DFT-LDA gives the (0001) facet of indium(III) telluride (In2Te3) (space group R-3c) (6.7 Å thin film) an E_vac − E_VBM of 5.42 eV.
DFT (PBEsol) predicts that IrNiCu2Al4 (space group Cmm2) has a density of states N(E) averaged over approximately EF ± 0.4 eV of 0.282 states/eV per atom.